DFT results

a (001)-oriented InNi4Sr2Sb3 surface (P-4m2) (Ni termination above InSb) was studied in r2SCAN meta-GGA, where its work function Φ equals 4.2 eV. Within r2SCAN meta-GGA, a (0001)-oriented Ni5Pr surface (P6/mmm) (3 Ni termination above PrNi2) is found to have a work function Φ of 4.7 eV. a (110)-oriented FeZr2 surface (I4/mcm) (2 Zr termination above Zr) was studied in r2SCAN meta-GGA, where its work function Φ equals 3.5 eV. a (101)-oriented FeLa2BaS5 surface (I4/mcm) (half a plane of S termination above La) was studied in r2SCAN meta-GGA, where its work function Φ equals 4.1 eV. Within r2SCAN meta-GGA, a (0001)-oriented Cr5Si3B surface (P63/mcm) (Cr3Si3 termination above Cr2B) is found to have a work function Φ of 4.7 eV. Within r2SCAN meta-GGA, a (100)-oriented C15 Pt2La surface (Fd-3m) (half a plane of La termination above 2 Pt) is found to have a work function Φ of 2.9 eV. The (001) surface of CoIn3 (P42/mnm) (ending in In over CoIn) was studied in r2SCAN meta-GGA, where its work function Φ equals 4.4 eV. Within r2SCAN meta-GGA, the (10-10) surface of Zr6InSn (P-6m2) (ending in ZrSn over 2 Zr) is found to have a work function Φ of 3.9 eV. Within r2SCAN meta-GGA, the (100) surface of Sc4Ir7Ge6 (Im-3m) (ending in half a plane of Sc4Ir2 over Ge) is found to have a work function Φ of 3.5 eV. a (100)-oriented HgBa surface (Pm-3m) (half a plane of Hg termination above Ba) was studied in r2SCAN meta-GGA, where its work function Φ equals 3.2 eV. The (001) surface plane of CrP4 (chromium tetraphosphide) (C2/c) (2 P termination above Cr) was studied in r2SCAN meta-GGA, where its work function Φ equals 4.9 eV. Within r2SCAN meta-GGA, a (0001)-oriented Co12Eu2P7 surface (P-6) (EuCo6P3 termination above EuCo6P4) is found to have a work function Φ of 3.9 eV. Within r2SCAN meta-GGA, a (10-11)-oriented Rh3ScSi7 surface (R-3c) (RhSi termination above Sc) is found to have a work function Φ of 4.3 eV. a (100)-oriented Zr3HfC4 surface (Pm-3m) (HfZrC2 termination above Zr2C2) was studied in r2SCAN meta-GGA, where its work function Φ equals 4.1 eV. The (110) surface plane of HfB12 (hafnium dodecaboride) (Fm-3m) (HfB2 termination above 5 B) was studied in r2SCAN meta-GGA, where its work function Φ equals 4.4 eV. Within r2SCAN meta-GGA, a (0001)-oriented Mg8Ca3Sr surface (R3m) (half a plane of Sr termination above 3 Mg) is found to have a work function Φ of 2.5 eV.